First-principles data

When B$_{3}$N$_{2}$As (R32, No. 155) is calculated with PET-OMat-S+D3(BJ) (machine-learned potential), the formation energy is -0.53 eV/atom. When Y$_{4}$N$_{2}$S$_{2}$Se (C2/m, No. 12) is calculated with AM05 (remark: doubtful: it includes the strain energy of another functional's geometry), the formation energy is -2.04 eV/atom. We ran PET-OMat-S (machine-learned potential) on TaHf$_{2}$S$_{4}$Se$_{2}$ (Cm, No. 8) (remark: doubtful: it includes the strain energy of another functional's geometry) and found that its formation energy is -1.16 eV/atom. We ran r²SCAN on the La-Ir-Au compound La$_{3}$IrAu (Cmcm, No. 63) and found that its formation energy is -0.77 eV/atom. We ran DFT-LDA on Li$_{2}$CdSiTe$_{4}$ (I$\bar{4}$2m, No. 121) and found that its formation energy is -0.45 eV/atom. When the cesium mercury telluride Cs$_{2}$HgTe$_{2}$ (Ibam, No. 72) is calculated with HSE, the formation energy is -0.92 eV/atom. We ran GGA-PBEsol on In$_{2}$SeS (P2/m, No. 10) and found that its formation energy is -0.50 eV/atom. When the gadolinium lanthanum oxide GdLa$_{2}$O$_{3}$ (P$\bar{3}$m1, No. 164) is calculated with GGA-PBEsol, the formation energy is -2.96 eV/atom. We ran DFT-LDA on the Ti-V-Pd compound Ti$_{4}$VPd$_{3}$ (P4/mmm, No. 123) (remark: doubtful: it includes the strain energy of another functional's geometry) and found that its formation energy is -0.42 eV/atom. We ran GGA-PBEsol on the hafnium titanium telluride HfTiTe$_{3}$ (P2$_{1}$/m, No. 11) and found that its formation energy is -0.77 eV/atom. We ran HSE on Ca$_{2}$Cu$_{2}$AsSb (P$\bar{6}$m2, No. 187) (remark: doubtful: it includes the strain energy of another functional's geometry) and found that its formation energy is -0.85 eV/atom. When the Ru-Ir-Rh-Co compound Ru$_{4}$Ir$_{3}$RhCo$_{6}$ (Pm, No. 6) is calculated with PET-OMat-S (machine-learned potential), the formation energy is 0.09 eV/atom. We ran GGA-PBEsol on CaAu2SiSe4 (I222) and found that its formation energy is -0.62 eV/atom. We ran MACE-MPA-0 (machine-learned potential) on the scandium bismuth oxide Sc$_{2}$BiO$_{2}$ (I4/mmm, No. 139) and found that its formation energy is -2.65 eV/atom. We ran SevenNet-l3i5 (machine-learned potential) on Ni10SnSiSe4 (Cmmm) (remark: doubtful: it includes the strain energy of another functional's geometry) and found that its formation energy is -0.33 eV/atom. We ran GGA-PBEsol on the cesium copper fluoride CsCuF$_{3}$ (I4/mcm, No. 140) and found that its formation energy is -2.06 eV/atom. When the Th-Pt-Al compound ThPtAl (P$\bar{6}$2m, No. 189) is calculated with r²SCAN, the formation energy is -1.16 eV/atom. We ran GGA-PBEsol on Y$_{2}$SSe$_{2}$ (Immm, No. 71) and found that its formation energy is -1.96 eV/atom. When the Ti-Pt-Ni-Zn compound TiPtNiZn (I$\bar{4}$m2, No. 119) is calculated with r²SCAN+rVV10, the formation energy is -0.68 eV/atom. We ran GGA-PBEsol on Ti2Pd3Ag (P4/mmm) and found that its formation energy is -0.44 eV/atom. When Rb$_{2}$Li$_{4}$Br$_{5}$Cl (C2, No. 5) is calculated with PET-OMAD-S+D3(BJ) (machine-learned potential), the formation energy is -1.88 eV/atom. When In4Al4P6SbAs (Cm) is calculated with PET-MAD-S 1.6 (machine-learned potential), the formation energy is -0.44 eV/atom. We ran SOGGA on the Co-Ni-Cu compound Co$_{2}$Ni$_{3}$Cu (P$\bar{3}$m1, No. 164) (remark: doubtful: it includes the strain energy of another functional's geometry) and found that its formation energy is 0.05 eV/atom. When the Sc-Zr-Ru compound ScZr$_{3}$Ru$_{4}$ (R$\bar{3}$m, No. 166) is calculated with HSE (remark: doubtful: it includes the strain energy of another functional's geometry), the formation energy is -0.91 eV/atom.